Computed values

compound  system  functional  remark  core-level W 4f7/2 binding energy (from the Fermi level, calibrated to one measured line) [eV]  core-level W 4f7/2 binding-energy shift (relative to the substrate's own line) [eV]  initial-state part of the W 4f7/2 shift (relative to the substrate's own line) [eV]  final-state (screening) part of the W 4f7/2 shift (relative to the substrate's own line) [eV]
clean W(110)  surface W atom (bonded to 10 W, and to Br of the adsorbate; level with the adsorbate-free surface's top heavy atom; one of 6 alike) beside reacted Br2 (split into 2 × Br (on W)), coverage 0.88 per nm²  r2SCAN ΔSCF on r2SCAN+rVV10 geometries  its lab check passed, but had no case like this; other products may be lower  31.24  -0.15  0.01  -0.16